Calculated properties

Calculations on gaseous CBr3I (name: tribromoiodomethane) with B2GP-PLYP-D3(BJ)//ωB97X-D3(BJ) (remark: not checked against measurements; the ion is at best metastable) yield an adiabatic ionisation potential (AIP) for forming the rearranged cation of 9.43 eV.